Simulation summary

crystal; case; method; remark; result
amorphous SiO₂ bearing 4.1 OH groups per square nanometer; "C atom (in C6H6N; bonded to H and 2 C; one of 5 alike) of the adsorbed product of the step OH* + aniline → NHPh* + H2O, θ = 0.69 nm⁻²"; PBEsol ΔSCF on r²SCAN+rVV10 geometries; "not checked against measurements; one small patch, and a learned potential made the glass; the surface is metastable, as it has a lower form; the product may have lower forms"; core-level C 1s binding-energy shift (relative to C bonded to H and 2 C in gaseous aniline, C-C 1.39 to 1.40 Å) 0.02 eV
clean (1̄11)-oriented monoclinic HfO₂ surface; "C atom (in C3H9OSi; bonded to 3 H and Si; C-Si 1.86 Å; one of 2 alike) of reacted SiMe3(OH) (split into C3H9OSi (on Hf) and H (on O)), θ = 0.76 nm⁻²"; HSE06 ΔSCF on r²SCAN+rVV10 geometries; "not checked against measurements; other products may be lower"; core-level C 1s binding-energy shift (relative to C bonded to 3 H and Si in gaseous SiMe3(OH)) -0.95 eV